First-principles data

Calculations on an indium substitutional on silicon (site 4 of 5) in monoclinic GeSi<sub>5</sub>N<sub>8</sub> (Pm, no. 6) (sublattice concentration 1/10) with PBEsol (remark: doubtful: the moment doesn't fit the electron count, so bands are partly filled on this k-mesh) yield a total magnetic moment per cell of 0.667 μB and a highest spin magnetic moment among all atomic sites of 0.134 μB.

Calculations on the neutral titanium self-interstitial in monoclinic TiZrSe<sub>4</sub> (P2/m, no. 10) (relative to the pure elements, supercell of 24 atoms) with PBE+D3(BJ) yield an E<sub>form</sub> of -1.95 eV.

With r²SCAN, we obtain for rutile VO<sub>2</sub> (P4<sub>2</sub>/mnm, no. 136) a density of states within about 0.4 eV of the Fermi energy of 0.725 states/eV per atom.

With LDA, we obtain for a freestanding sheet of hexagonal MoSeTe (P6<sub>3</sub>mc, no. 186) (layer count 4) (remark: doubtful: the k-points may have missed a band edge, or a crossing of bands) a VBM depth below vacuum of 3.68 eV.

Calculations on the rhombohedral Zn<sub>2</sub>Cu<sub>5</sub>(11-20) surface (R-3m, no. 166) (5.3-Å-thick slab) with PET-OMat-S (machine-learned potential) yield a surface formation energy of 1.38 J/m².

With r²SCAN, we obtain for a silicon substitutional on boron in calcite-type InBO<sub>3</sub> (x_Si = 25%) a calculated max. energy gap near E<sub>F</sub> of 2.608 eV and a calculated gap between the highest occupied and lowest unoccupied levels of 0.000 eV. Experiment gives undoped InBO3 (calcite type, R-3c) a band gap of 5.3 eV (powder).

With PW91, we obtain for a neutral vacant niobium site in MAX-phase GaNb<sub>2</sub>C (relative to the pure elements, supercell of 32 atoms) (remark: doubtful: it includes the strain energy of another functional's geometry) an E<sub>form</sub> of 3.51 eV.

Calculations on the rhombohedral CdMgSTe(11-20) surface (R3m, no. 160) (8.6-Å-thick slab) with r²SCAN yield a VBM depth below vacuum of 6.07 eV.

Calculations on a (11-20) film of NaYF4 (about 8 Å thick ({110} on the underlying cubic axes)) with PBE yield a calculated VBM–CBM gap of 6.21 eV.

Calculations on the hexagonal BaSi<sub>2</sub>(11-20) surface (P6/mmm, no. 191) (4.1-Å-thick slab) with PBEsol yield a workfunction of 3.34 eV.

With RPBE, we obtain for ScHfSi (P63/mmc) (remark: doubtful: it includes the strain energy of another functional's geometry) a ΔH<sub>f</sub> of -0.42 eV/atom.

With r²SCAN, we obtain for an iron substitutional on gallium (site 2 of 2) in tetragonal AlGa<sub>3</sub>As<sub>4</sub> (P-42m, no. 111) (-1.2% biaxial strain in the (001) plane, 1/12 doping) a total magnetic moment per cell of 5 μB and a highest spin magnetic moment among all atomic sites of 3.514 μB.

Calculations on a neutral vacant oxygen site (site 1 of 4) in monoclinic GeSiO<sub>4</sub> (P2<sub>1</sub>, no. 4) (24 atoms/cell) with PBEsol yield an average outward displacement of the defect's nearest neighbors of -0.311 Å and a largest atomic shift in the host crystal of 0.813 Å.

With PBEsol, we obtain for the cubic Nb<sub>3</sub>Ta(110) surface (Fm-3m, no. 225) (6.9-Å-thick slab) a surface formation energy of 2.40 J/m².

With r²SCAN, we obtain for neutral antisite platinum on the nickel sublattice (4-fold site) in monoclinic Ni<sub>3</sub>Pd<sub>2</sub>Pt<sub>3</sub>Si<sub>4</sub> (Pm, no. 6) (relative to the pure elements, supercell of 24 atoms) (remark: doubtful: it includes the strain energy of another functional's geometry) an E<sub>form</sub> of -0.38 eV.

With PW91, we obtain for orthorhombic CuNi<sub>2</sub>Ir (Pmmm, no. 47) a cell volume per atom of 12.1 A^3/atom.